aqueous [Sr(NH3)(OH)(H2O)5]⁺, pentagonal bipyramidal, singlet | B3LYP-D4/C-PCM with 12 explicit outer waters | mean length of the Sr–ammine bonds 2.719 angstrom | mean strontium–oxygen distance for coordinated OH⁻ 2.473 angstrom | average strontium–water bond length 2.652 angstrom | H-bond count with outer waters (solute as donor) 11 | number of H-bonds accepted by the solute from the outer waters 5